Crystal & Symmetry & System & Functional & Result \\
\hline
NaGaAs & C2/m & (001) surface, 14.2 Å film & PET-OMAD-S (machine-learned potential) & γ$_{surf}$ 0.2 J/m2 \\
trigonal ordered Ba$_{0.5}$Sr$_{0.5}$AgP & No. 164 & - & DFT (r2SCAN) & cell parameter a 4.455 angstrom; lattice parameter c 8.621 angstrom \\
MnFe4Co2 & R3m & - & SevenNet-0 (machine-learned potential) & second-order elastic constant C$_{44}$ 43.21 GPa; ν$_H$ 0.300 \\
iridium monoboride (IrB) & - & (100)-cut slab, about 8 Å thick, with Co for the outermost Ir & TM & density of states within about 0.2 eV of the Fermi energy 0.560 states/eV per atom; spin polarization around the Fermi energy -8.40 %; maximum local spin moment 0.992 μB \\